DFT results

## CdCuGaHgSe4 (C2)
PET-OMat-S (machine-learned potential) results
energy of mixing from CuHg2GaSe4 and CuCd2GaSe4 in the I-42m structure: 1.076 meV/atom

## ordered CuCd0.5Hg1.5GaSe4 (C2)
DFT-r2SCAN results
energy of mixing from CuHg2GaSe4 and CuCd2GaSe4 in the I-42m structure: 0.601 meV/atom